Computed values

## Mg2GeSiO6 (P21/c), neutral Si-on-Mg antisite, 40-atom cell
DFT (PBEsol) results
calculated widest band gap in the vicinity of the Fermi level: 2.815 eV
calculated energy separation between the highest filled and lowest empty states: 0.995 eV